Computed values

We ran DFT-PBEsol on a neutral nickel vacancy defect (Vac_{Ni}) (4-fold site) in tetragonal CuNi5Te8 (I-4m2) (28-atom supercell) and found that its electronic DOS in a window of about ±0.4 eV centered on the Fermi energy is 0.602 states/eV per atom.